According to GGA-PBEsol, a neutral hydrogen interstitial in rhombohedral MgIrZn2O6 (R3) (40-atom cell, from the pure elements) has a formation energy E_f of -1.23 eV.

At the GGA-PBEsol level, the (110) surface of AgCuIn2Bi2 (F222) (7.2 Å film) (remark: doubtful) shows an electronic density of states near the Fermi level (within about 0.2 eV) of 0.560 states/eV per atom.

According to HISS, a (001)-oriented orthorhombic Pb2CdTe3 surface (Immm) (13.2 Å film) has a calculated lowest direct bandgap of 1.274 eV.

According to PET-OMat-S (machine-learned potential), indium-site lead (next to 2 As and 2 P) in triclinic In2Ga5P6As (P1) (1 in 4) has an energy of substitution of 1.24 eV.

According to OFR2, cubic Np4As3P (Im-3m) has a total magnetic moment per atom of 1.95 μB per atom.

At the r²SCAN level, a (110)-oriented tetragonal TaNiAl2 surface (P4/mmm) (4.0 Å film) shows a calculated energy band gap of 0.00 eV.

At the LDA level, a (100)-oriented tetragonal La2PdO2 surface (I4/mmm) (7.9 Å film) (remark: doubtful: it includes the strain energy of another functional's geometry) shows a surface energy γ of 0.79 J/m2.

According to r²SCAN, silicon-site indium (next to 2 Nb, 9 Si and 3 Ta) in orthorhombic TaNb2Si6 (C222) (1 in 24) has a length of lattice vector a of 4.813 Å, a lattice parameter b of 8.349 Å, a length of lattice vector c of 6.614 Å, a mean distance between the dopant and its 14 nearest neighbours of 2.915 Å and a change in average atomic volume of 1.840 %.